When an unsupported (001) nanosheet comprising 2 cationic layers of t-HfO$_{2}$ (P42/nmc) (indexed to lattice parameters 3.6, 3.6 and 5.2 Å, clean slab with relaxed in-plane lattice vectors, no symmetry breaking allowed, areas of the bulk-truncated slab) is calculated with r2SCAN+rVV10 (remark: not checked against measurements; keeps its phase only while its symmetry is held), the mean bond length in cation plane 1 from each surface, averaged over both sides is 2.043 Å.
When a free-standing (011) film of 8 cation layers cut from polar orthorhombic (Pca21) ZrO2 (polar axis c, with 3 HF taken up on each face per 38 Å² cell) is calculated with r2SCAN+rVV10 (remark: not checked against measurements), the average bond length d$_{avg}$ in cation layer 1 counted from the face on the positive side of the polarization is 2.100 Å, the average bond length d$_{avg}$ in cation layer 2 counted from the face on the positive side of the polarization is 2.138 Å, the average bond length d$_{avg}$ in cation layer 3 counted from the face on the positive side of the polarization is 2.139 Å, the average bond length d$_{avg}$ in cation layer 4 counted from the face on the positive side of the polarization is 2.134 Å, the average bond length d$_{avg}$ in cation layer 5 counted from the face on the positive side of the polarization is 2.131 Å and the average bond length d$_{avg}$ in cation layer 6 counted from the face on the positive side of the polarization is 2.137 Å.
We ran r2SCAN+rVV10 on a free-standing (111) film of 5 cation layers cut from polar orthorhombic (Pca21) Hf0.5Zr0.5O2 (polar axis c, Hf and Zr in alternate planes, at -1.5% biaxial strain, bare) (remark: not checked against measurements) and found that its average bond length d$_{avg}$ in cation layer 1 counted from the face on the positive side of the polarization is 2.109 Å, its average bond length d$_{avg}$ in cation layer 2 counted from the face on the positive side of the polarization is 2.120 Å, its average bond length d$_{avg}$ in cation layer 3 counted from the face on the positive side of the polarization is 2.121 Å, its average bond length d$_{avg}$ in cation layer 4 counted from the face on the positive side of the polarization is 2.122 Å and its average bond length d$_{avg}$ in cation layer 5 counted from the face on the positive side of the polarization is 2.105 Å.
When an isolated slab of 6 cation layers cleaved from bulk α-Ga$_{2}$O$_{3}$ (corundum, R$\bar{3}$c) along the (11$\bar{2}$0) plane (hkl in the 5.0 × 5.0 × 13.4 Å cell setting, 2 HF/39 Å² adsorbed on each face) is calculated with r2SCAN+rVV10 (remark: not checked against measurements), the mean bond length in cation plane 1 from each surface, averaged over both sides is 1.949 Å, the mean bond length in cation plane 2 from each surface, averaged over both sides is 1.980 Å and the mean bond length in cation plane 3 from each surface, averaged over both sides is 1.984 Å.
We ran r2SCAN+rVV10 on an unsupported monoclinic θ-Al$_{2}$O$_{3}$(010) film (C2/m, 12 cation layers) (indices based on a 11.8 × 2.9 × 5.6 Å unit cell, bare surfaces) (remark: not checked against measurements) and found that its ⟨d$_{bond}$⟩ in cation layer 1 from the higher-E$_{vac}$ face is 1.757 Å, its ⟨d$_{bond}$⟩ in cation layer 2 from the higher-E$_{vac}$ face is 1.795 Å, its ⟨d$_{bond}$⟩ in cation layer 3 from the higher-E$_{vac}$ face is 1.846 Å, its ⟨d$_{bond}$⟩ in cation layer 4 from the higher-E$_{vac}$ face is 1.849 Å, its ⟨d$_{bond}$⟩ in cation layer 5 from the higher-E$_{vac}$ face is 1.850 Å and its ⟨d$_{bond}$⟩ in cation layer 6 from the higher-E$_{vac}$ face is 1.849 Å.
When an unsupported ultrathin film of rutile-phase TiO$_{2}$ (P42/mnm) consisting of 6 cation planes parallel to (101) (2×1 cell, with 1 × (O replaced by 2 F) on each face per 50 Å² cell) is calculated with r2SCAN+rVV10 (remark: not checked against measurements), the mean bond length in cation plane 1 from each surface, averaged over both sides is 1.873 Å, the mean bond length in cation plane 2 from each surface, averaged over both sides is 1.942 Å and the mean bond length in cation plane 3 from each surface, averaged over both sides is 1.950 Å.